First-principles data

Formula & Case & Method & Remark & Result \\
\hline
solid Zr(C7H7)(C5H5) (C7H7 has SMILES C1=CC=C[CH-]C=C1) & crystalline molecular solid, Pnma symmetry, primitive-cell Z = 4 & rev-vdW-DF2 & this method missed its lab check on differences between like compounds; this functional's sublimation energies depend on the pseudopotentials & magnitude of the static lattice energy (vibrations neglected) 107.0 kJ mol⁻¹; heat of sublimation at 298 K 101.0 kJ mol⁻¹; static sublimation energy without molecular relaxation 108.5 kJ mol⁻¹; monomer relaxation energy E(optimized) − E(crystal geometry) -1.5 kJ mol⁻¹ \\
solid Co(C15H27Si)(C6H10) (C15H27Si has SMILES Cc1c(C)c([Si](C)(C)C(C)(C)C)[c-](C)c1C, C6H10 has SMILES C=C(C)C(=C)C) & molecular crystal, sp. gr. P-1, Z(primitive) = 2, assumed isotypic with the Rh analogue & PBE0-D4//rev-vdW-DF2 & the same calculation in rev-vdW-DF2 missed its lab check on differences between like compounds & magnitude of the static lattice energy (vibrations neglected) 103.8 kJ mol⁻¹; Δ_subH at 298 K (approximated by static Δ_subE − 2RT) 98.9 kJ mol⁻¹; D4 term of the sublimation energy excluding zero-point and thermal effects 121.6 kJ mol⁻¹ \\
solid C6H16F4N2Si (SMILES C[N+]1(C)CC[N+](C)(C)[Si-2]1(F)(F)(F)F) & molecular P21 phase with a 2-formula-unit primitive cell & r2SCAN-D4//rev-vdW-DF2 & the same calculation in rev-vdW-DF2 missed its lab check on differences between like compounds & magnitude of the static lattice energy (vibrations neglected) 123.5 kJ mol⁻¹; heat of sublimation at 298 K 116.8 kJ mol⁻¹; D4 term of the sublimation energy excluding zero-point and thermal effects 46.9 kJ mol⁻¹ \\
solid Cu(C9H13N2)2 (C9H13N2 has SMILES C(=C1CCC[N-]1)C1=NCCC1) & molecular solid, space group: C2/c, formula units per primitive cell: 4 & r2SCAN-D4//rev-vdW-DF2 & the same calculation in rev-vdW-DF2 missed its lab check on differences between like compounds & magnitude of the static lattice energy (vibrations neglected) 131.8 kJ mol⁻¹; Δ_subH at 298 K (approximated by static Δ_subE − 2RT) 126.8 kJ mol⁻¹; D4 term of the sublimation energy excluding zero-point and thermal effects 89.7 kJ mol⁻¹ \\
solid Ti(C5H5)2(OMe)Cl & 8-formula-unit primitive cell of the Pbca molecular solid & PBE0-D4//rev-vdW-DF2 & the same calculation in rev-vdW-DF2 missed its lab check on differences between like compounds & magnitude of the static lattice energy (vibrations neglected) 101.0 kJ mol⁻¹; Δ_subH at 298 K (approximated by static Δ_subE − 2RT) 96.0 kJ mol⁻¹; D4 term of the sublimation energy excluding zero-point and thermal effects 92.2 kJ mol⁻¹ \\
solid Zr(mmp)2(OtBu)2 & molecular crystal, space group P212121, 4 formula units per primitive cell, an ordered model of a disordered crystal & PBE0-D4//rev-vdW-DF2 & the same calculation in rev-vdW-DF2 missed its lab check on differences between like compounds & magnitude of the static lattice energy (vibrations neglected) 108.8 kJ mol⁻¹; Δ_subH at 298 K (approximated by static Δ_subE − 2RT) 103.8 kJ mol⁻¹; D4 term of the sublimation energy excluding zero-point and thermal effects 123.7 kJ mol⁻¹ \\
sublimation of ZnCl₂ & framework structure, space group P21/c, 12 formula units per primitive cell & PBE0-D4//rev-vdW-DF2 & the same calculation in rev-vdW-DF2 missed its lab check on differences between like compounds & magnitude of the static lattice energy (vibrations neglected) 146.7 kJ mol⁻¹; heat of sublimation at 298 K 143.3 kJ mol⁻¹; D4 term of the sublimation energy excluding zero-point and thermal effects 49.9 kJ mol⁻¹ \\
sublimation Al2(C7H17N2)2H4(s) → Al2(C7H17N2)2H4(g) (C7H17N2 has SMILES CN(C)CC(C)(C)C[NH-]) & molecular crystal, sp. gr. P21/c, Z(primitive) = 2, assumed isotypic with the Ga analogue & PBE0-D4//rev-vdW-DF2 & the same calculation in rev-vdW-DF2 missed its lab check on differences between like compounds & magnitude of the static lattice energy (vibrations neglected) 80.0 kJ mol⁻¹; Δ_subH at 298 K (approximated by static Δ_subE − 2RT) 75.0 kJ mol⁻¹; D4 term of the sublimation energy excluding zero-point and thermal effects 117.3 kJ mol⁻¹ \\
solid Pt(C9H5F5NO)2 (C9H5F5NO has SMILES [O-]C(=Cc1ccccn1)C(F)(F)C(F)(F)F) & molecular crystal, sp. gr. P21/c, Z(primitive) = 2, assumed isotypic with the Pd analogue & r2SCAN-D4//rev-vdW-DF2 & the same calculation in rev-vdW-DF2 missed its lab check on differences between like compounds & magnitude of the static lattice energy (vibrations neglected) 152.9 kJ mol⁻¹; Δ_subH at 298 K (approximated by static Δ_subE − 2RT) 148.0 kJ mol⁻¹; D4 term of the sublimation energy excluding zero-point and thermal effects 97.3 kJ mol⁻¹ \\
solid C9H21O3Sb (SMILES CC(C)[O][Sb]([O]C(C)C)[O]C(C)C) & 8-formula-unit primitive cell of the Pbca molecular solid & r2SCAN+rVV10//rev-vdW-DF2 & the same calculation in rev-vdW-DF2 missed its lab check on differences between like compounds & magnitude of the static lattice energy (vibrations neglected) 107.8 kJ mol⁻¹; Δ_subH at 298 K (approximated by static Δ_subE − 2RT) 102.9 kJ mol⁻¹ \\
sublimation of Ga₂Br₆ & molecular solid, space group: P21/c, formula units per primitive cell: 2 & PBE0-D4//rev-vdW-DF2 & the same calculation in rev-vdW-DF2 missed its lab check on differences between like compounds & magnitude of the static lattice energy (vibrations neglected) 121.1 kJ mol⁻¹; heat of sublimation at 298 K 116.2 kJ mol⁻¹; D4 term of the sublimation energy excluding zero-point and thermal effects 130.5 kJ mol⁻¹ \\
sublimation Ga2(tBu)4(CH5N2)2(s) → Ga2(tBu)4(CH5N2)2(g) (CH5N2 has SMILES CN[NH-]) & molecular solid, space group: P21/c, formula units per primitive cell: 4 & rev-vdW-DF2 & this method missed its lab check on differences between like compounds; this functional's sublimation energies depend on the pseudopotentials & magnitude of the static lattice energy (vibrations neglected) 142.1 kJ mol⁻¹; Δ_subH at 298 K (approximated by static Δ_subE − 2RT) 137.2 kJ mol⁻¹; static sublimation energy without molecular relaxation 145.8 kJ mol⁻¹; monomer relaxation energy E(optimized) − E(crystal geometry) -3.6 kJ mol⁻¹ \\
sublimation 1/3 Ga3(CH4N)3H6(s) → GaCH6N(g) (CH4N has SMILES C[NH-]) & molecular crystal, space group Pna21, 4 formula units per primitive cell & PBE0-D4//rev-vdW-DF2 & the same calculation in rev-vdW-DF2 missed its lab check on differences between like compounds & magnitude of the static lattice energy (vibrations neglected) 150.8 kJ mol⁻¹; Δ_subH at 298 K (approximated by static Δ_subE − 2RT) 145.8 kJ mol⁻¹ \\
solid Ti(C8H11)2Cl2 (C8H11 has SMILES Cc1c[c-](C)cc1C) & molecular solid, space group: C2/c, formula units per primitive cell: 2 & r2SCAN+rVV10//rev-vdW-DF2 & the same calculation in rev-vdW-DF2 missed its lab check on differences between like compounds & magnitude of the static lattice energy (vibrations neglected) 144.3 kJ mol⁻¹; Δ_subH at 298 K (approximated by static Δ_subE − 2RT) 139.4 kJ mol⁻¹ \\
solid Au(C9H18N2)(hmds) (C9H18N2 has SMILES CC(C)N1[C-]=[N+](C(C)C)CC1) & molecular crystal, space group C2/c, 2 formula units per primitive cell & rev-vdW-DF2 & this method missed its lab check on differences between like compounds; this functional's sublimation energies depend on the pseudopotentials & magnitude of the static lattice energy (vibrations neglected) 149.1 kJ mol⁻¹; Δ_subH at 298 K (approximated by static Δ_subE − 2RT) 144.2 kJ mol⁻¹; static sublimation energy without molecular relaxation 158.4 kJ mol⁻¹; monomer relaxation energy E(optimized) − E(crystal geometry) -9.3 kJ mol⁻¹ \\
solid GeCl4 & molecular crystal, space group P21/c, 4 formula units per primitive cell & r2SCAN+rVV10//rev-vdW-DF2 & the same calculation in rev-vdW-DF2 missed its lab check on differences between like compounds & magnitude of the static lattice energy (vibrations neglected) 51.2 kJ mol⁻¹; heat of sublimation at 298 K 46.2 kJ mol⁻¹ \\
sublimation 1/2 Ga2(C7H8NO)2(Me)4(s) → GaC9H14NO(g) (C7H8NO has SMILES CC([O-])c1ccccn1) & molecular solid, space group: P2/c, formula units per primitive cell: 2 & r2SCAN+rVV10//rev-vdW-DF2 & the same calculation in rev-vdW-DF2 missed its lab check on differences between like compounds & magnitude of the static lattice energy (vibrations neglected) 128.3 kJ mol⁻¹; Δ_subH at 298 K (approximated by static Δ_subE − 2RT) 123.3 kJ mol⁻¹ \\
sublimation Zn2(C10H24N3O)2(Me)2(s) → Zn2(C10H24N3O)2(Me)2(g) (C10H24N3O has SMILES CN(C)CC([O-])(CN(C)C)CN(C)C) & molecular solid, space group: P21/c, formula units per primitive cell: 2 & PBE0-D4//rev-vdW-DF2 & the same calculation in rev-vdW-DF2 missed its lab check on differences between like compounds & magnitude of the static lattice energy (vibrations neglected) 132.6 kJ mol⁻¹; heat of sublimation at 298 K 129.8 kJ mol⁻¹; D4 term of the sublimation energy excluding zero-point and thermal effects 157.1 kJ mol⁻¹ \\
the sublimation Al2(tBu)2(NEtMe)2Cl2(s) → Al2(tBu)2(NEtMe)2Cl2(g) & molecular crystal, space group P-421c, 4 formula units per primitive cell & r2SCAN+rVV10//rev-vdW-DF2 & the same calculation in rev-vdW-DF2 missed its lab check on differences between like compounds & magnitude of the static lattice energy (vibrations neglected) 125.6 kJ mol⁻¹; Δ_subH at 298 K (approximated by static Δ_subE − 2RT) 120.6 kJ mol⁻¹ \\
solid C2H8GeO (SMILES CO[CH2][GeH3]) & molecular crystal, space group Pna21, 8 formula units per primitive cell, hypothetical packing copied from the Si analogue & r2SCAN+rVV10//rev-vdW-DF2 & the same calculation in rev-vdW-DF2 missed its lab check on differences between like compounds & magnitude of the static lattice energy (vibrations neglected) 50.4 kJ mol⁻¹; Δ_subH at 298 K (approximated by static Δ_subE − 2RT) 45.5 kJ mol⁻¹ \\
solid Zr(C5H4tBu)2Cl2 & molecular crystal, space group P21, 2 formula units per primitive cell, hypothetical packing copied from the Ti analogue & rev-vdW-DF2 & this method missed its lab check on differences between like compounds; this functional's sublimation energies depend on the pseudopotentials & magnitude of the static lattice energy (vibrations neglected) 142.8 kJ mol⁻¹; Δ_subH at 298 K (approximated by static Δ_subE − 2RT) 137.9 kJ mol⁻¹; static sublimation energy without molecular relaxation 147.9 kJ mol⁻¹; monomer relaxation energy E(optimized) − E(crystal geometry) -5.1 kJ mol⁻¹ \\
solid C8H18Ge2 (SMILES [CH3][Ge]([CH3])([CH3])[C]#[C][Ge]([CH3])([CH3])[CH3]) & molecular crystal, space group P21/c, 2 formula units per primitive cell, hypothetical packing copied from the Si analogue & PBE0-D4//rev-vdW-DF2 & the same calculation in rev-vdW-DF2 missed its lab check on differences between like compounds & magnitude of the static lattice energy (vibrations neglected) 80.8 kJ mol⁻¹; heat of sublimation at 298 K 74.3 kJ mol⁻¹; D4 term of the sublimation energy excluding zero-point and thermal effects 85.1 kJ mol⁻¹ \\
reaction 2 CrO₂F₂(s) = Cr₂F₄O₄(g) & layered solid with P21/c symmetry and 4 formula units per primitive unit cell & PBE0-D4//rev-vdW-DF2 & the same calculation in rev-vdW-DF2 missed its lab check on differences between like compounds; the volume may be wrong, to judge by measurements; the crystal's bond lengths may be wrong, to judge by measurements & magnitude of the static lattice energy (vibrations neglected) 114.2 kJ mol⁻¹; heat of sublimation at 298 K 108.3 kJ mol⁻¹ \\
solid Cu(thd)2 & molecular solid, space group: P21/c, formula units per primitive cell: 2 & r2SCAN+rVV10//rev-vdW-DF2 & the same calculation in rev-vdW-DF2 missed its lab check on differences between like compounds & magnitude of the static lattice energy (vibrations neglected) 154.8 kJ mol⁻¹; heat of sublimation at 298 K 151.5 kJ mol⁻¹ \\
solid Ni(S2CNEt2)2 & molecular solid, space group: P21/c, formula units per primitive cell: 2 & r2SCAN+rVV10//rev-vdW-DF2 & the same calculation in rev-vdW-DF2 missed its lab check on differences between like compounds & magnitude of the static lattice energy (vibrations neglected) 166.9 kJ mol⁻¹; heat of sublimation at 298 K 163.8 kJ mol⁻¹ \\
solid Ti(C5Me5)(C5H12NO)(Me)2 (C5H12NO has SMILES CN([O-])C(C)(C)C) & molecular crystal, space group P21/c, 4 formula units per primitive cell & r2SCAN-D4//rev-vdW-DF2 & the same calculation in rev-vdW-DF2 missed its lab check on differences between like compounds & magnitude of the static lattice energy (vibrations neglected) 104.3 kJ mol⁻¹; Δ_subH at 298 K (approximated by static Δ_subE − 2RT) 99.3 kJ mol⁻¹; D4 term of the sublimation energy excluding zero-point and thermal effects 69.9 kJ mol⁻¹ \\
Al(C₆H₁₅N)Br₃ in the solid state (where C₆H₁₅N has the SMILES string CCN(CC)CC) & molecular crystal, space group Pna21, 4 formula units per primitive cell, an ordered model of a disordered crystal & PBE0-D4//rev-vdW-DF2 & the same calculation in rev-vdW-DF2 missed its lab check on differences between like compounds & magnitude of the static lattice energy (vibrations neglected) 106.2 kJ mol⁻¹; Δ_subH at 298 K (approximated by static Δ_subE − 2RT) 101.2 kJ mol⁻¹; D4 term of the sublimation energy excluding zero-point and thermal effects 91.0 kJ mol⁻¹ \\
solid Mo(C4H6)(C5H5)(allyl) (C4H6 has SMILES C=CC=C) & molecular crystal, space group P21/c, 4 formula units per primitive cell & r2SCAN-D4//rev-vdW-DF2 & the same calculation in rev-vdW-DF2 missed its lab check on differences between like compounds & magnitude of the static lattice energy (vibrations neglected) 93.2 kJ mol⁻¹; Δ_subH at 298 K (approximated by static Δ_subE − 2RT) 88.2 kJ mol⁻¹; D4 term of the sublimation energy excluding zero-point and thermal effects 57.3 kJ mol⁻¹ \\
solid Ti(C18H24N2)(NMe2)2 (C18H24N2 has SMILES CC1(C)CC(C)(C)CC(c2ccc[n-]2)(c2ccc[n-]2)C1) & molecular crystal, space group P21/c, 4 formula units per primitive cell & r2SCAN+rVV10//rev-vdW-DF2 & the same calculation in rev-vdW-DF2 missed its lab check on differences between like compounds & magnitude of the static lattice energy (vibrations neglected) 152.7 kJ mol⁻¹; Δ_subH at 298 K (approximated by static Δ_subE − 2RT) 147.8 kJ mol⁻¹ \\
solid Zn(C9H16NO2)2 (C9H16NO2 has SMILES CCOC([O-])=CC(C)=NC(C)C) & molecular solid, space group: P21/c, formula units per primitive cell: 4 & rev-vdW-DF2 & this method missed its lab check on differences between like compounds; this functional's sublimation energies depend on the pseudopotentials & magnitude of the static lattice energy (vibrations neglected) 142.4 kJ mol⁻¹; Δ_subH at 298 K (approximated by static Δ_subE − 2RT) 137.4 kJ mol⁻¹; static sublimation energy without molecular relaxation 149.0 kJ mol⁻¹; monomer relaxation energy E(optimized) − E(crystal geometry) -6.6 kJ mol⁻¹ \\
solid Al(NMe3)2Cl3 & crystalline molecular solid, Pnma symmetry, primitive-cell Z = 4 & PBE0-D4//rev-vdW-DF2 & the same calculation in rev-vdW-DF2 missed its lab check on differences between like compounds & magnitude of the static lattice energy (vibrations neglected) 86.5 kJ mol⁻¹; Δ_subH at 298 K (approximated by static Δ_subE − 2RT) 81.5 kJ mol⁻¹; D4 term of the sublimation energy excluding zero-point and thermal effects 88.7 kJ mol⁻¹ \\
solid Zn(C19H27N2)(Me) (C19H27N2 has SMILES c1ccc([N-]C2CCCCC2)c(=NC2CCCCC2)cc1) & molecular solid, space group: P-1, formula units per primitive cell: 4 & r2SCAN+rVV10//rev-vdW-DF2 & the same calculation in rev-vdW-DF2 missed its lab check on differences between like compounds & magnitude of the static lattice energy (vibrations neglected) 148.4 kJ mol⁻¹; Δ_subH at 298 K (approximated by static Δ_subE − 2RT) 143.5 kJ mol⁻¹ \\